First-principles data

At the PBEsol level, Al2NP (space group No. 156) ((11-20) biaxial strain, ε = +0.8%) shows a lowest optical phonon at the zone centre (negative if imaginary) of 146.2 cm⁻¹. According to HSE06, ordered Hf1.5Ti0.5Rh (space group No. 99) has a lowest optical phonon at the zone centre (negative if imaginary) of 64.61 cm⁻¹.